Compound & Symmetry & Case & Method & Remark & Result \\
\hline
CoAl & R-3m & - & DFT-LDA & - & DOS near E_F (about ±0.2 eV) 0.905 states/eV per atom; mean Fermi velocity ⟨v_F⟩ 3.339 10⁵ m/s; spin polarization P close to the Fermi level -38.70 %; largest atomic spin magnetic moment 0.698 μ_B \\
trigonal ordered W0.5Mo0.5S0.5Te1.5 & P3m1 & uniaxial [1-100] strain of +2.4% & r2SCAN meta-GGA & doubtful: the gap is so narrow that the bands may be crossed or inverted & calculated direct gap E_g,dir 0.210 eV \\
monoclinic WSSe & P2/m & keeping the CrSSe lattice & rev-vdW-DF2 & - & DOS near E_F (about ±0.2 eV) 0.322 states/eV per atom \\
cubic Si7C & P-43m & - & GFN1-xTB (tight binding) & - & DOS near E_F (about ±0.2 eV) 0.145 states/eV per atom \\
orthorhombic ordered W0.25Mo0.75Ru3 & Pmm2 & - & DFT-LDA & doubtful: it includes the strain energy of another functional's geometry & ΔE_f -0.06 eV/atom \\
cubic Ca2HfSnO6 & Fm-3m & under 4.5 GPa & r2SCAN meta-GGA & doubtful & harmonic mean of the directional hole effective masses 1.188 m_0 \\
Co2Ni & Cm & +1% uniaxial strain along [001] & DFT (PBEsol) & - & V/N 10.4 A^3/atom \\
tetragonal HfNiSi2 & P4/mmm & - & PET-OMat-S (machine-learned potential) & - & ΔE_f -0.44 eV/atom \\
trigonal ordered Cd0.5Zn0.5O & P3m1 & - & PET-OMAD-S (machine-learned potential) & - & V/N 13.8 A^3/atom \\
HfSiC2 & Cm & - & SevenNet-0 (machine-learned potential) & - & minimum optical phonon frequency ω_min at the Γ point (imaginary modes negative) 57.61 cm^-1 \\
hexagonal NaCuHg & P-6m2 & - & DFT (PBE) & doubtful & DOS near E_F (about ±0.2 eV) 0.287 states/eV per atom; mean Fermi velocity ⟨v_F⟩ 9.751 10⁵ m/s \\
orthorhombic zirconium cobalt trihydride & Cmcm & spin polarization neglected & DFT (PBE) & doubtful: it includes the strain energy of another functional's geometry & relative energy (reference: run with ferromagnetic initial moments) 8.25 meV per Co atom \\